[HISS] O dangling bond (backed by two Hf) with Cl in place of the O near the interface of amorphous HfO2 on monolayer MoS2, 1.2 Å deep in a-HfO2, measured from interface 2 (remark: one site in one model; shallow levels aren't counted): most stable charge state from VBM to CBM of ML MoS2 = 0.00 e
[HSE06+D3(BJ)] an O vacancy near the interface of amorphous Al2O3 on monolayer MoS2, 4.8 Å into the amorphous Al2O3 from interface 2, at a site bonded to 3 Al (remark: one site in one model; shallow levels aren't counted; a lower structure may be missing): most stable charge state from VBM to CBM of ML MoS2 = 2 e
[TASK] an O dangling bond (backed by one Si) near the interface of amorphous SiO2 on monolayer MoS2, 1.1 Å into the amorphous SiO2 from interface 1 (remark: one site in one model; shallow levels aren't counted; a charge that is stable in HSE06 wasn't tried in r2SCAN): most stable charge state from VBM to CBM of ML MoS2 = -1 e